Crystal & Space group & Case & Method & Remark & Result \\
\hline
ordered CuBS0.5Se1.5 & Pc & - & GGA-PBEsol & doubtful: it relaxed to a cell whose proportions differ from the given one's by over 8% & E_rel (reference: C2 ordering, 50% unlike pairs) 3.686 meV per atom; hole eff. mass (directional harmonic avg.) 0.371 mₑ \\
ordered HgGeP0.5As1.5 & C2 & C2 ordered phase, 42% dissimilar pairs & ωB97X & doubtful: it includes the strain energy of another functional's geometry & E_rel (reference: C2 ordering, 50% unlike pairs) 3.793 meV per atom \\